r²SCAN predicts that NbCrMnGa in F-43m has a shear modulus of 100 GPa, a Young's modulus of 253 GPa, a Poisson ratio of 0.26, a density of 8.11 g/cm³, a hydrostatic bulk modulus of 176 GPa and a universal anisotropy index of 0.26.

r2SCAN+rVV10 gives CuTe2Cl in P2_1/c a shear modulus of 12.7 GPa, a Young's modulus of 32.1 GPa, a Poisson ratio of 0.26, a density of 5.40 g/cm³, a hydrostatic bulk modulus of 21.0 GPa and a universal anisotropy index of 1.6.